DFT results

formula	space group	system	functional	remark	defect formation energy of the +1 charge state for EF at the valence band edge [eV]
alpha-V2O5	Pmmn	Cl on O's site, site 4e at 0.25 0.1 0.49, in the growth that favours it most	r2SCAN+rVV10 with HSE06 band edges	further charges may be stable	-1.03